According to mBJ, Mg7SSe6 (space group Imm2) has a computed electronic band gap of 4.05 eV.

According to PET-OMat-S (machine-learned potential), Zr3V2CN4 (space group R-3m, #166) has a lowest zone-centre optic mode frequency (negative when imaginary) of 99.10 cm-1.

According to PW91, potassium palladium oxide (K2PdO2) (space group Immm, #71) has an atomic volume of 17.8 Å³/atom.

At the SevenNet-l3i5 (machine-learned potential) level, cobalt aluminum oxide (CoAlO3) (space group R-3, #148) shows an atomic volume of 8.8 Å³/atom.

According to Stillinger-Weber (force field), ordered Cd0.2Hg0.2Zn0.6Te (space group Cm, #8) (+3% axial strain in the [001] direction) has an elastic strain energy of 3.506 meV per atom and a uniaxial stress σ (positive in tension) of 1.253 GPa.

At the rigid-ion Morse (force field) level, tin titanium oxide (SnTi2O6) (space group C222, #21) shows a GH of 12.91 GPa and a VRH-averaged elastic modulus E of 36.84 GPa.

At the PBE+U level, FeZn2As2O8 (space group P2_1/c, #14) shows an atomic volume of 14.1 Å³/atom.

According to PBE, wurtzite GaAs has an E_f of -0.34 eV per atom. When GaAs (F-43m) is measured, the formation enthalpy is -71 kJ/mol, or -0.368 eV/atom (298 K).

According to PET-OMat-S (machine-learned potential), a nanosheet of ordered CdS0.5Se0.5 has an E_f of -0.40 eV per atom.

At the GFN1-xTB (tight binding) level, ordered Ge0.125Si0.875C (space group Pm, #6) shows a conduction-band effective mass of 0.53 mₑ.

According to GFN1-xTB (tight binding), wurtzite AlAs (space group P63mc) has a C44 of 21.98 GPa, a νH of 0.320, a calculated Vickers hardness (empirical relation) of 4.139 GPa, a polycrystalline longitudinal sound velocity of 5.151 km s⁻¹, a transverse sound velocity vt of the polycrystalline aggregate of 2.651 km s⁻¹ and a Debye temperature from elastic constants of 316.9 K. When AlAs (F-43m) is measured, the longitudinal speed of sound is 5.7 km/s (approximate, derived from GaAs/AlAs superlattice line frequencies with elastic model, along growth axis, Raman folded acoustic phonons). When AlAs (sphalerite, F-43m) is measured, the Debye temperature is 417 K. When AlAs (zincblende, F-43m) is measured, the Poisson's ratio is 0.3 and the Vickers hardness is 5 GPa.

At the PBE level, MoGeSi (space group Cm, #8) shows an electronic DOS in a window of about ±0.2 eV centered on the Fermi energy of 0.134 states/eV per atom.

According to PBE, a nanosheet of Zn2NBr (in-plane εxx = εyy = -2%) has a mean distance to the closest neighbouring atom of 2.094 Å, an out-of-plane distance between the outermost atoms of 3.720 Å, a minimum first-shell distance around Zn of 1.904 Å and a longest Zn bond length in the first coordination shell of 2.013 Å.

At the rev-vdW-DF2 level, ordered Sn0.5Ge0.5Se0.5Te0.5 (space group Pmn2_1, #31) ((010)-plane biaxial strain: +3%) shows a unit cell dimension a of 4.328 Å, a b of 11.65 Å, a c-axis lattice parameter of 4.605 Å, a mass per unit volume of 5.690 g/cc, a mean distance to the closest neighbouring atom of 2.764 Å and a minimum first-shell distance around Sn of 2.758 Å.

At the PBE level, TiMo3 intermetallic (space group Cmmm, #65) shows an electronic DOS in a window of about ±0.2 eV centered on the Fermi energy of 0.903 states/eV per atom, an average vF of 4.269 10⁵ m/s, a GH of 87.99 GPa, a VRH-averaged elastic modulus E of 232.0 GPa, a direction-averaged Drude plasma frequency of 6.434 eV and a mean ρ0 × λ over crystal directions of 7.001 10⁻¹⁶ Ω m².

At the PET-MAD-S 1.6+D3(BJ) (machine-learned potential) level, PbSnPAs (space group R3m, #160) shows a lowest zone-centre optic mode frequency (negative when imaginary) of 35.67 cm-1.

According to PBEsol, ordered Ge0.5Sn0.5S2 (space group I-4, #82) (remark: without LO-TO splitting) has an ω_max(Γ) of 384 cm-1.

According to r²SCAN, FePdNi6 intermetallic (space group P4/mmm, #123) has an electronic DOS in a window of about ±0.2 eV centered on the Fermi energy of 0.886 states/eV per atom, an electron spin polarization in an energy window around EF of -67.45 % and a largest single-site spin moment (m_max) of 3.115 μ_B.

According to rev-vdW-DF2, ZrMo3S8 (space group Pmm2) (+1.2% biaxial strain in the (010) plane) (remark: doubtful: the average over energy may be far from the value at the Fermi level itself, and can even change the other way) has an electronic DOS in a window of about ±0.4 eV centered on the Fermi energy of 0.308 states/eV per atom.

At the LDA level, a sheet of GeSb2Se4 shows an in-plane ⟨Y2D⟩ of 101.5 N/m.

According to PBE+D3(BJ), ordered GeSTe0.5Se0.5 (space group P3m1, #156) has a mass per unit volume of 5.319 g/cc, a mean distance to the closest neighbouring atom of 2.547 Å, a unit cell dimension a of 3.493 Å, a c-axis lattice parameter of 24.57 Å and an average Ge-site bond length (6 nearest neighbors) of 2.600 Å.

At the PBE level, yttrium scandium gallium nitride (YSc2GaN4) (space group R-3m, #166) (R-3m-ordered, unlike-pair fraction 20%) shows an atomic volume of 11.9 Å³/atom.

At the MACE-MPA-0+D3(BJ) (machine-learned potential) level, cubic LaAlO3 (space group Pm-3m) (+2.25% biaxial strain in the (001) plane) shows a lowest zone-centre optic mode frequency (negative when imaginary) of 110.6 cm-1.

At the PBE level, A7 Sb (8 GPa) shows an average vF of 6.875 10⁵ m/s.